With r2SCAN+rVV10, we obtain for ZrCl2 [P-1] an elastic tensor component C11 of 70.6 GPa, an elastic tensor component C12 of 14.9 GPa, an elastic tensor component C13 of 16.5 GPa, an elastic tensor component C22 of 77.6 GPa, an elastic tensor component C23 of 13.4 GPa and an elastic tensor component C33 of 66.9 GPa.